Within PET-OMat-S (machine-learned potential), Zr3Ni4Ge4 (Immm) is found to have an energy of formation of -0.73 eV/atom.

Ag3CuBr8 (R-3m) was studied in vdW-DF2, where its energy of formation equals -0.61 eV/atom.

CsBiCl6 (R-3m) was studied in RPA@r2SCAN, where its energy of formation equals -1.05 eV/atom.

Within HSE06 hybrid DFT, NiNb2O6 (nickel niobate) (P42/mnm) is found to have an energy of formation of -2.54 eV/atom.